Simulation summary

| compound | space group | case | functional | remark | result |
|---|---|---|---|---|---|
| trigonal F6Mn2Sn | P-31m | - | DFT-HSE06 | - | volume 15.3 Å3/atom |
| orthorhombic AlOZr3 | Cmcm | +0.5% biaxial strain in the (001) plane | DFT-PBEsol | - | electronic density of states near the Fermi level (within about 0.2 eV) 0.567 states/eV per atom; strain energy 0.634 meV atom⁻¹; average in-plane normal stress (+ tensile, − compressive) 1.264 GPa |
| trigonal C6FeN6Pb2 | P-3 | - | rVV10 | - | volume 16.2 Å3/atom |
| RuPt6Ag3 | P3m1 | - | vdW-DF-cx | - | electronic density of states near the Fermi level (within about 0.2 eV) 0.998 states/eV per atom |
| Ga3Se4Te2Tl3 | - | 2D sheet | rSCAN | doubtful: it includes the strain energy of another functional's geometry | E_form -0.39 eV/atom |
| tetragonal CoPdZn6 | P4/mmm | - | SCAN | - | calculated band gap 0.00 eV |
| MgCo2Pb | P4/mmm | on the lattice of MgCo2Sn | DFT-PBEsol | - | polycrystalline transverse sound velocity 2.661 km/s; Debye temperature from elastic wave velocities 369.8 K |
| tetragonal SSe3Sn5Te | I4mm | -1% uniaxial strain along [001] | DFT-r2SCAN | - | strain energy 0.722 meV atom⁻¹; tension-positive uniaxial stress -0.774 GPa |